Simulation summary

## FrF₂ in I4/mmm
r2SCAN shifted to the HSE06 gap results
zero-frequency electronic refractive index: 1.61
electronic dielectric constant: 2.61
real refractive index (589 nm): 1.65
static electronic birefringence: 0.396
589 nm birefringence: 0.477
E_onset (direct absorption, α = 1/μm): 4.24 eV

## tetragonal AgTaO₃
r2SCAN shifted to the HSE06 gap results
zero-frequency electronic refractive index: 2.30
electronic dielectric constant: 5.27
real refractive index (589 nm): 2.39
static electronic birefringence: 0.009
589 nm birefringence: 0.004
Abbe number (νd): 17

## Ni₂Mo₃O₈ in P6₃mc
r2SCAN+U shifted to the HSE06 gap results
zero-frequency electronic refractive index: 2.63
electronic dielectric constant: 6.92
real refractive index (589 nm): 2.83
static electronic birefringence: 0.467
589 nm birefringence: 0.602
Abbe number (νd): 9.2

## Nd2NiMnO6 in P21/c
r2SCAN+U shifted to the HSE06 gap results
zero-frequency electronic refractive index: 2.35
electronic dielectric constant: 5.50
real refractive index (589 nm): 2.48
static electronic birefringence: 0.029
589 nm birefringence: 0.033
Abbe number (νd): 11

## Zn₂MnV₃O₈ in C2/m
r2SCAN+U shifted to the HSE06 gap results
zero-frequency electronic refractive index: 2.23
electronic dielectric constant: 4.97
real refractive index (589 nm): 2.62
static electronic birefringence: 0.200
589 nm birefringence: 0.631
E_onset (direct absorption, α = 1/μm): 2.00 eV

## MgSO₄ in I4̄
r2SCAN shifted to the HSE06 gap results
zero-frequency electronic refractive index: 1.42
electronic dielectric constant: 2.01
real refractive index (589 nm): 1.43
static electronic birefringence: 0.005
589 nm birefringence: 0.005
Abbe number (νd): 84
lab value: MgSO4 (orthorhombic): refractive index 1.56 (at 589 nm, 298 K)

## CaMn2As2 in P-3m1
r2SCAN shifted to the HSE06 gap results
zero-frequency electronic refractive index: 2.97
electronic dielectric constant: 8.79
real refractive index (589 nm): 3.60
static electronic birefringence: 0.119
589 nm birefringence: 0.136
E_onset (direct absorption, α = 1/μm): 2.14 eV

## FrEuMo₂O₈ in P3̄m1
r2SCAN+U shifted to the HSE06 gap results
zero-frequency electronic refractive index: 1.68
electronic dielectric constant: 2.82
real refractive index (589 nm): 1.70
static electronic birefringence: 0.028
589 nm birefringence: 0.029
Abbe number (νd): 42

## KNa₂NiO₂ in I4/mmm
r2SCAN shifted to the HSE06 gap results
zero-frequency electronic refractive index: 1.78
electronic dielectric constant: 3.17
real refractive index (589 nm): 1.84
static electronic birefringence: 0.088
589 nm birefringence: 0.104
Abbe number (νd): 17

## LiLa2VO6 in P-1
r2SCAN shifted to the HSE06 gap results
zero-frequency electronic refractive index: 1.99
electronic dielectric constant: 3.98
real refractive index (589 nm): 2.04
static electronic birefringence: 0.071
589 nm birefringence: 0.081
Abbe number (νd): 32

## K2HgSnTe2Se2 in Fmm2
r2SCAN+rVV10 shifted to the HSE06 gap results
zero-frequency electronic refractive index: 2.68
electronic dielectric constant: 7.17
real refractive index (589 nm): 3.11
static electronic birefringence: 0.486
589 nm birefringence: 0.798
E_onset (direct absorption, α = 1/μm): 1.89 eV

## RbHfSe₃ in C2/m
r2SCAN+rVV10 shifted to the HSE06 gap results
zero-frequency electronic refractive index: 2.61
electronic dielectric constant: 6.81
real refractive index (589 nm): 2.56
static electronic birefringence: 0.413
589 nm birefringence: 0.680
E_onset (direct absorption, α = 1/μm): 1.20 eV

## AsP₃ in R3m
r2SCAN+rVV10 shifted to the HSE06 gap results
zero-frequency electronic refractive index: 3.02
electronic dielectric constant: 9.14
real refractive index (589 nm): 3.47
static electronic birefringence: 0.634
589 nm birefringence: 0.694
E_onset (direct absorption, α = 1/μm): 2.07 eV

## SnGeTe₂ in R3̄m
r2SCAN+rVV10 shifted to the HSE06 gap results
zero-frequency electronic refractive index: 7.55
electronic dielectric constant: 56.9
real refractive index (589 nm): 3.38
static electronic birefringence: 0.082
589 nm birefringence: 0.048
E_onset (direct absorption, α = 1/μm): 0.49 eV

## Zn₄Ta₂O₉ in P1̄
r2SCAN shifted to the HSE06 gap results
zero-frequency electronic refractive index: 2.03
electronic dielectric constant: 4.11
real refractive index (589 nm): 2.07
static electronic birefringence: 0.043
589 nm birefringence: 0.047
Abbe number (νd): 33

## Sr₅Bi₃H in I4/mcm
r2SCAN shifted to the HSE06 gap with spin–orbit coupling results
zero-frequency electronic refractive index: 3.26
electronic dielectric constant: 10.6
real refractive index (589 nm): 3.69
static electronic birefringence: 0.068
589 nm birefringence: 0.066
E_onset (direct absorption, α = 1/μm): 1.06 eV

## La6TiGe2S14 in P3
r2SCAN shifted to the HSE06 gap results
zero-frequency electronic refractive index: 2.58
electronic dielectric constant: 6.66
real refractive index (589 nm): 2.68
static electronic birefringence: 0.029
589 nm birefringence: 0.110
E_onset (direct absorption, α = 1/μm): 1.55 eV

## NaRaTiNbO₆ in F4̄3m
r2SCAN shifted to the HSE06 gap results
zero-frequency electronic refractive index: 2.28
electronic dielectric constant: 5.20
real refractive index (589 nm): 2.39
Abbe number (νd): 14
E_onset (direct absorption, α = 1/μm): 3.29 eV
calculated absorption edge offset above Eg: 0.27 eV

## Ba₂CoTeO₆ in Fm3̄m
r2SCAN+U shifted to the HSE06 gap results
zero-frequency electronic refractive index: 2.02
electronic dielectric constant: 4.07
real refractive index (589 nm): 2.06
Abbe number (νd): 29
E_onset (direct absorption, α = 1/μm): 3.82 eV
calculated absorption edge offset above Eg: 0.91 eV

## Ta₃SBr₇ in Cm
r2SCAN+rVV10 shifted to the HSE06 gap results
zero-frequency electronic refractive index: 2.59
electronic dielectric constant: 6.68
real refractive index (589 nm): 2.21
static electronic birefringence: 0.382
589 nm birefringence: 0.286
E_onset (direct absorption, α = 1/μm): 1.61 eV

## Li₆Gd₂UN₆ in P3̄1m
r2SCAN shifted to the HSE06 gap results
zero-frequency electronic refractive index: 2.48
electronic dielectric constant: 6.15
real refractive index (589 nm): 2.65
static electronic birefringence: 0.234
589 nm birefringence: 0.291
E_onset (direct absorption, α = 1/μm): 2.64 eV

## Na₂CuMnF₈ in C2/m
r2SCAN+U shifted to the HSE06 gap results
zero-frequency electronic refractive index: 1.51
electronic dielectric constant: 2.28
real refractive index (589 nm): 1.53
static electronic birefringence: 0.085
589 nm birefringence: 0.098
Abbe number (νd): 39

## Na₂PdF₆ in P321
r2SCAN shifted to the HSE06 gap results
zero-frequency electronic refractive index: 1.57
electronic dielectric constant: 2.46
real refractive index (589 nm): 1.59
static electronic birefringence: 0.023
589 nm birefringence: 0.025
Abbe number (νd): 31

## MgMnF₆ in P3̄1c
r2SCAN+U shifted to the HSE06 gap results
zero-frequency electronic refractive index: 1.60
electronic dielectric constant: 2.57
real refractive index (589 nm): 1.63
static electronic birefringence: 0.005
589 nm birefringence: 0.005
Abbe number (νd): 36

## Cd₃(AsO₄)₂ in P1̄
r2SCAN shifted to the HSE06 gap results
zero-frequency electronic refractive index: 1.86
electronic dielectric constant: 3.46
real refractive index (589 nm): 1.90
static electronic birefringence: 0.065
589 nm birefringence: 0.065
Abbe number (νd): 32

## K₂YF₅ in Pnma
r2SCAN shifted to the HSE06 gap results
zero-frequency electronic refractive index: 1.45
electronic dielectric constant: 2.10
real refractive index (589 nm): 1.46
static electronic birefringence: 0.003
589 nm birefringence: 0.003
Abbe number (νd): 100

## YAuOSe in P4/nmm
r2SCAN shifted to the HSE06 gap results
zero-frequency electronic refractive index: 2.91
electronic dielectric constant: 8.49
real refractive index (589 nm): 3.34
static electronic birefringence: 0.132
589 nm birefringence: 0.320
E_onset (direct absorption, α = 1/μm): 1.34 eV

## CuGa2AsSe2 in Cmc21
r2SCAN shifted to the HSE06 gap results
zero-frequency electronic refractive index: 3.29
electronic dielectric constant: 10.8
real refractive index (589 nm): 3.60
static electronic birefringence: 0.282
589 nm birefringence: 0.205
E_onset (direct absorption, α = 1/μm): 0.91 eV

## Na₃PaO₄ in Fmmm
r2SCAN shifted to the HSE06 gap with spin–orbit coupling results
zero-frequency electronic refractive index: 1.77
electronic dielectric constant: 3.14
real refractive index (589 nm): 1.80
static electronic birefringence: 0.107
589 nm birefringence: 0.111
Abbe number (νd): 44

## double perovskite Sr₂ScTaO₆ in P2₁/c
r2SCAN shifted to the HSE06 gap results
zero-frequency electronic refractive index: 2.00
electronic dielectric constant: 4.00
real refractive index (589 nm): 2.04
static electronic birefringence: 0.009
589 nm birefringence: 0.010
Abbe number (νd): 36

## Li2ScNpF8 in C2
r2SCAN shifted to the HSE06 gap results
zero-frequency electronic refractive index: 1.55
electronic dielectric constant: 2.42
real refractive index (589 nm): 1.57
static electronic birefringence: 0.025
589 nm birefringence: 0.029
Abbe number (νd): 47

## Tl2YScS4 in P2/m
r2SCAN+rVV10 shifted to the HSE06 gap results
zero-frequency electronic refractive index: 2.66
electronic dielectric constant: 7.08
real refractive index (589 nm): 2.87
static electronic birefringence: 0.114
589 nm birefringence: 0.153
E_onset (direct absorption, α = 1/μm): 2.93 eV